alpha-caesium lead triiodide (#221)
functional: RPBE
bulk modulus: 12 GPa
lab value: CsPbI3 (orthorhombic Pnma): bulk modulus 27.7 GPa (298 K, synchrotron XRD)

Al$_{6}$Cu$_{2}$Ru (#139)
functional: PET-OMAD-S (machine-learned potential)
bulk modulus: 108 GPa

AsBGaSb (#160)
functional: PBE
bulk modulus: 74 GPa

MoO$_{4}$W (#65)
functional: MACE-MPA-0 (machine-learned potential)
remark: doubtful: it relaxed to a cell whose proportions differ from the given one's by over 8%
bulk modulus: 205 GPa

Al$_{3}$As$_{2}$P (#119)
functional: PET-OMat-S (machine-learned potential)
bulk modulus: 72 GPa

CdGeIn$_{2}$O$_{6}$ (#187)
functional: SevenNet-l3i5 (machine-learned potential)
bulk modulus: 104 GPa

BiNaSe$_{2}$ (#227)
functional: PET-OMat-S (machine-learned potential)
bulk modulus: 36 GPa

InKPt (#216)
functional: SevenNet-0 (machine-learned potential)
bulk modulus: 40 GPa

face-centered cubic copper
functional: PBE+D3(BJ)
remark: doubtful
bulk modulus: 166 GPa
lab value: bulk modulus 142 GPa (fcc)

AlGaN$_{2}$ (#156)
functional: LDA
bulk modulus: 202 GPa

Al$_{2}$AsGaSb$_{2}$ (#44)
functional: PBEsol
bulk modulus: 58 GPa

HfZrGe2Si2 (C2)
functional: MACE-MPA-0 (machine-learned potential)
bulk modulus: 129 GPa